r2SCAN predicts that K incorporated on the Al sublattice in AuAl₂ in Fm3̄m has a net Bader charge of potassium of 0.63 e, a μ(K) of 0 μB, a defect relaxation volume of 20.3 Å3, a d_min(K-Au) of 2.82 angstrom and a d_min(K-Al) of 3.14 angstrom.
r2SCAN gives K incorporated on the Si sublattice in NbSi₂ in P6₂22 a net Bader charge of potassium of 0.47 e, a μ(K) of 0 μB, a defect relaxation volume of 15.0 Å3, a d_min(K-Nb) of 2.77 angstrom and a d_min(K-Si) of 2.78 angstrom.